At the ωB97M-V/SMD//B3LYP-D4 with 12 explicit outer waters and a learned potential's vibrations level, the aqueous conversion of [Hf(HPO4)(H2O)6]²⁺ (dodecahedral, singlet, ligand bound by 2 phosphoryl O, protonated at phosphoryl O) to [Hf(H2PO4)(OH)(H2O)5]²⁺ (pentagonal bipyramidal, singlet, ligand bound by 1 phosphoryl O, protonated at phosphoryl O ×2) (balanced by liquid water; ligand, in any protonation state: phosphate) (remark: not checked against measurements; unsure by about 10 kJ/mol) shows a standard Gibbs energy change at 25 °C of 4.0 kJ mol⁻¹.

At the r2SCAN-D4/SMD//B3LYP-D4 with no outer waters level, the aqueous conversion of [Ag(NH2OH)2(H2O)]⁺ (T-shaped, singlet, ligand bound by 2 amine N, protonated at O on N ×2) to [Ag(NH2OH)2]⁺ (linear, singlet, ligand bound by 2 amine N, protonated at O on N ×2) (balanced by liquid water; ligand, in any protonation state: hydroxylamine) (remark: not checked against measurements) shows a standard Gibbs energy change at 25 °C of 3.2 kJ mol⁻¹.

At the ωB97M-V/SMD//B3LYP-D4 with no outer waters level, the aqueous conversion of [Ni(CH2N5)(OH)(H2O)4] (octahedral, triplet, ligand bound by 1 ring N) to [Ni(CH2N5)(OH)(H2O)3] (trigonal bipyramidal, triplet, ligand bound by 1 ring N) (balanced by liquid water; ligand, in any protonation state: 5-aminotetrazolate) (remark: not checked against measurements) shows a standard Gibbs energy change at 25 °C of 11.9 kJ mol⁻¹.

According to LC-ωPBE-D3(BJ)/SMD//B3LYP-D4 with no outer waters, the aqueous conversion of [Cu(C6H5O2)(H2O)3]⁺ (square pyramidal, doublet, ligand bound by 1 phenolic O and 1 phenolic OH, protonated at coordinated phenolic O) to [Cu(C6H5O2)(H2O)5]⁺ (octahedral, doublet, ligand bound by 1 phenolic O, protonated at phenolic O) (balanced by liquid water; ligand, in any protonation state: catecholate) (remark: not checked against measurements) has a standard Gibbs energy change at 25 °C of 22.0 kJ mol⁻¹.

At the PBE0-D3(BJ)/SMD//B3LYP-D4 with no outer waters level, the aqueous conversion of [Sr(NO3)(H2O)8]⁺ (capped square antiprismatic, singlet, ligand bound by 1 O) to [Sr(NO3)(H2O)6]⁺ (dodecahedral, singlet, ligand bound by 2 O) (balanced by liquid water; ligand, in any protonation state: nitrate) (remark: not checked against measurements) shows a standard Gibbs energy change at 25 °C of -16.6 kJ mol⁻¹.

According to ωB97M-V/SMD//B3LYP-D4 with no outer waters, the aqueous conversion of [Zn(C3H6NO2)(H2O)4]⁺ (octahedral, singlet, ligand bound by 1 amine N and 1 carboxyl O) to [Zn(C3H6NO2)(H2O)3]⁺ (trigonal bipyramidal, singlet, ligand bound by 1 amine N and 1 carboxyl O) (balanced by liquid water; ligand, in any protonation state: β-alaninate) (remark: not checked against measurements) has a standard Gibbs energy change at 25 °C of 7.3 kJ mol⁻¹.

According to LC-ωPBE-D3(BJ)/SMD//B3LYP-D4 with no outer waters, the aqueous conversion of [Nb(SO4)(OH)3(H2O)2] (distorted octahedral, singlet, ligand bound by 1 sulfuryl O) to [NbO(SO4)(OH)(H2O)3] (octahedral, singlet, ligand bound by 1 sulfuryl O) (balanced by liquid water; ligand, in any protonation state: sulfate) (remark: not checked against measurements) has a standard Gibbs energy change at 25 °C of 4.6 kJ mol⁻¹.

At the LC-ωPBE-D3(BJ)/SMD//B3LYP-D4 with no outer waters level, the aqueous conversion of [Mg(NH2OH)(OH)(H2O)4]⁺ (octahedral, singlet, ligand bound by 1 amine N, protonated at O on N) to [Mg(NH2OH)(OH)(H2O)3]⁺ (trigonal bipyramidal, singlet, ligand bound by 1 O on N, protonated at amine N) (balanced by liquid water; ligand, in any protonation state: hydroxylamine) (remark: not checked against measurements) shows a standard Gibbs energy change at 25 °C of 17.5 kJ mol⁻¹.

According to LC-ωPBE-D3(BJ)/SMD//B3LYP-D4 with no outer waters, the aqueous conversion of [Fe(C3H2O4)(H2O)4]⁺ (octahedral, sextet, ligand bound by 2 carboxyl O) to [Fe(C3H3O4)(OH)(H2O)4]⁺ (octahedral, sextet, ligand bound by 1 carboxyl O, protonated at carboxyl O) (balanced by liquid water; ligand, in any protonation state: malonate) (remark: not checked against measurements) has a standard Gibbs energy change at 25 °C of 21.3 kJ mol⁻¹.

At the ωB97M-V/SMD//B3LYP-D4 with 12 explicit outer waters and a learned potential's vibrations level, the aqueous conversion of [La(H2PO4)(H2O)8]²⁺ (capped square antiprismatic, singlet, ligand bound by 1 phosphoryl O, protonated at phosphoryl O ×2) to [La(H2PO4)(H2O)7]²⁺ (dodecahedral, singlet, ligand bound by 1 phosphoryl O, protonated at phosphoryl O ×2) (balanced by liquid water; ligand, in any protonation state: phosphate) (remark: not checked against measurements; unsure by about 10 kJ/mol) shows a standard Gibbs energy change at 25 °C of 6.0 kJ mol⁻¹.

At the r2SCAN-D4/SMD//B3LYP-D4 with no outer waters level, the aqueous conversion of [Cd(C6H5O7)(H2O)5]⁻ (capped trigonal prismatic, singlet, ligand bound by 1 alcohol OH and 1 carboxyl O, protonated at coordinated alcohol O) to [Cd(C6H5O7)(H2O)3]⁻ (octahedral, singlet, ligand bound by 1 alcohol OH and 2 carboxyl O, protonated at coordinated alcohol O) (balanced by liquid water; ligand, in any protonation state: citrate) (remark: not checked against measurements) shows a standard Gibbs energy change at 25 °C of -4.3 kJ mol⁻¹.

According to ωB97M-V/SMD//B3LYP-D4 with no outer waters, the aqueous conversion of [Cd(C2O4)(H2O)4] (octahedral, singlet, ligand bound by 2 carboxyl O) to [Cd(C2O4)(H2O)5] (pentagonal bipyramidal, singlet, ligand bound by 2 carboxyl O) (balanced by liquid water; ligand, in any protonation state: oxalate) (remark: not checked against measurements) has a standard Gibbs energy change at 25 °C of 3.5 kJ mol⁻¹.

At the r2SCAN-D4/SMD//B3LYP-D4 with no outer waters level, the reaction [Sn(OH)4(H2O)2] (distorted octahedral, S = 0) → [Sn(OH)4(H2O)] (trigonal bipyramidal, S = 0) in water (water gained or lost referenced to the liquid) (remark: not checked against measurements) shows a standard Gibbs energy change at 25 °C of 8.9 kJ mol⁻¹.

At the r2SCAN-D4/SMD//B3LYP-D4 with no outer waters level, the aqueous conversion of [Ni(C2O4)(H2O)4] (octahedral, triplet, ligand bound by 2 carboxyl O) to [Ni(C2O4)(H2O)3] (square pyramidal, triplet, ligand bound by 2 carboxyl O) (balanced by liquid water; ligand, in any protonation state: oxalate) (remark: not checked against measurements) shows a standard Gibbs energy change at 25 °C of 27.9 kJ mol⁻¹.

According to LC-ωPBE-D3(BJ)/SMD//B3LYP-D4 with no outer waters, the aqueous conversion of [Sn(C6H5O7)(H2O)]⁻ (distorted seesaw, singlet, ligand bound by 1 alcohol O and 2 carboxyl O, protonated at carboxyl O) to [Sn(C6H5O7)]⁻ (trigonal pyramidal, singlet, ligand bound by 1 alcohol O and 2 carboxyl O, protonated at carboxyl O) (balanced by liquid water; ligand, in any protonation state: citrate) (remark: not checked against measurements) has a standard Gibbs energy change at 25 °C of -13.3 kJ mol⁻¹.

According to ωB97M-V/SMD//B3LYP-D4 with no outer waters, the aqueous conversion of [Fe(C4H4O6)(H2O)3] (octahedral, quintet, ligand bound by 1 alcohol OH and 2 carboxyl O, protonated at alcohol O and coordinated alcohol O) to [Fe(C4H4O6)(H2O)4] (octahedral, quintet, ligand bound by 2 carboxyl O, protonated at alcohol O ×2) (balanced by liquid water; ligand, in any protonation state: L-tartrate) (remark: not checked against measurements) has a standard Gibbs energy change at 25 °C of 9.3 kJ mol⁻¹.